Simulation summary

Formula; Space group; Case; Theory; Result
MgHg2Te3; P3m1, trigonal; -; GAM; lowest ω_opt(Γ) (< 0 if imaginary) 19.64 cm-1
GeSiN2O; Cm, monoclinic; +1.5% biaxial strain parallel to (001); PBEsol on HSE06 bands+SOC; "orientation-averaged electron mobility at 300 K 209.1 cm²/(V s); 300 K electron mobility averaged within the strain plane 202.0 cm²/(V s); electron drift mobility at 300 K, perpendicular to the strain plane 223.2 cm²/(V s)"
Ti2Nb4CN5; P3m1, trigonal; -; PBEsol; volume per atom 10.4 A^3/atom
Ti2VCN2; Imm2, orthorhombic; -; PBEsol; compression modulus 301 GPa
CsRb3Pb4Br12; Pm, monoclinic; -; r²SCAN-L; hole effective mass mh* harmonically averaged over directions 1.664 m0
Hg2PI2; P-1, triclinic; -; HSE06+D3(BJ); "theoretical lowest direct band-gap energy E_dir 2.225 eV; hole effective mass mh* harmonically averaged over directions 0.883 m0; GH 10.59 GPa; Young's modulus (Voigt–Reuss–Hill average) 26.85 GPa; polycrystalline Poisson's ratio ν (Hill average) 0.267; longitudinal sound velocity vl (polycrystalline) 2.129 km s⁻¹"
YNbGa; P4/nmm; on the lattice of YNbSi; r2SCAN; "electronic DOS in a window of about ±0.2 eV centered on the Fermi energy 0.577 states/eV per atom; free-carrier plasma energy averaged over all directions 3.827 eV; Drude plasma frequency for light polarized in the basal plane 4.431 eV; ⟨ρλ⟩ (orientational average) 17.38 10⁻¹⁶ Ω m²; in-plane ρλ product 13.43 10⁻¹⁶ Ω m²"
YPtPdIn; F-43m, cubic; -; PBEsol; ΔEf -0.89 eV per atom